Calculated properties

formula, space group, method, magnetization M [Bohr magnetons per atom]
trigonal Ti3NbAl2, P-3m1, r2SCAN meta-GGA, 0.0